Computed values

PBEsol on r2SCAN geometries run on isolated Al atom dissolved in a-SiOₓ of composition x = 1.5, charge state 0, averaged over the lowest-energy site in each cell (remark: not checked against measurements; the glass is a bond-switching model) finished: solution energy referenced to bulk Al = 1.58 eV, dissolution energy with respect to a free Al atom = -2.23 eV
rev-vdW-DF2 on r2SCAN+rVV10 geometries run on porous low-k organosilicate glass (SiCOH) with two methyl groups per three Si atoms (simulated as Si27C18O45H54), one Xe atom, deepest energy well in a single cell, centered 2.95 Å from the closest atom of the undisturbed matrix, with a closest contact of 3.23 Å between Xe and H (remark: not checked against measurements; the glass is a bond-switching model) finished: solution energy E_sol (gas-phase reference, negative = bound) = -0.31 eV
PBE0-D3(BJ) on r2SCAN+rVV10 geometries run on non-crystalline silicon oxycarbide containing 9 atom % C but no H (simulation cell Si42C10O64), one H2O molecule, deepest energy well in a single cell, centered 2.11 Å from the closest atom of the undisturbed matrix, with a closest contact of 1.85 Å between O and Si (remark: not checked against measurements; the glass is a bond-switching model; for the intact gas, which may also react with the glass) finished: solution energy E_sol (gas-phase reference, negative = bound) = -0.81 eV
rev-vdW-DF2 on r2SCAN+rVV10 geometries run on amorphous SiO2 (low density), one triplet O2 molecule, at the minimum-energy site of one simulation cell, centre 3.03 Å from the closest atom of the guest-free glass, closest contact O···O = 3.07 Å (remark: not checked against measurements; the glass is a bond-switching model; the search can miss sites where the gas takes an electron or reacts) finished: solution energy E_sol (gas-phase reference, negative = bound) = -0.21 eV
r2SCAN run on cubic NiAl intermetallic [Pm-3m], Ni-site In (In_Ni), rich limits from the elemental reference phases or the onset of spontaneous vacancy formation, neglecting secondary compound phases (remark: not checked against measurements) finished: heat of solution of bulk indium at the Ni-rich limit = 3.23 eV, heat of solution of bulk indium at the Al-rich limit = 2.18 eV
r2SCAN run on hexagonal Os [P6_3/mmc], W on a lattice site (W_Os) (remark: not checked against measurements) finished: solution energy of W relative to bulk W = -0.31 eV
r2SCAN run on W2C [P-31m], Si on C's site, the lowest of the inequivalent sites (remark: not checked against measurements) finished: solution energy of Si relative to bulk Si and diamond = 3.42 eV
PBEsol on r2SCAN geometries run on an extra Cu atom in amorphous ZrO2, charge +1, Fermi level at mid-gap, mean over cells' lowest sites (remark: not checked against measurements; a learned potential made the glass) finished: solution energy referenced to bulk Cu = 0.38 eV, dissolution energy with respect to a free Cu atom = -3.69 eV